First-principles data

Within RPBE against the same mixture, Zr$_{5}$Sb$_{4}$ in P6$_{3}$/mcm, No. 193 (compare: mixture) is found to have an energy in RPBE above the mixture of its competing phases of 45 meV per atom. V$_{2}$B$_{3}$ in Cmcm, No. 63 (compare: mixture) was studied in RPBE against the same mixture, where its energy in RPBE above the mixture of its competing phases equals -3 meV per atom. Within RPBE against the same mixture, Cr$_{5}$B$_{3}$ in I4/mcm, No. 140 (compare: mixture) is found to have an energy in RPBE above the mixture of its competing phases of -17 meV per atom. CaMgPb2 in Fm-3m (compare: mixture) was studied in RPBE against the same mixture, where its energy in RPBE above the mixture of its competing phases equals 54 meV per atom. Within RPBE against the same mixture, Li$_{2}$ZnGe$_{3}$ in Pna2$_{1}$, No. 33 (compare: mixture) is found to have an energy in RPBE above the mixture of its competing phases of 36 meV per atom. NdNiAs in P63/mmc (compare: mixture) was studied in RPBE against the same mixture, where its energy in RPBE above the mixture of its competing phases equals -8 meV per atom. Dy$_{3}$BiGe$_{3}$S$_{12}$ in R3c, No. 161 (compare: mixture) was studied in RPBE against the same mixture, where its energy in RPBE above the mixture of its competing phases equals 98 meV per atom. LiCo$_{2}$Ge in Fm$\bar{3}$m, No. 225 (compare: mixture) was studied in RPBE against the same mixture, where its energy in RPBE above the mixture of its competing phases equals 48 meV per atom.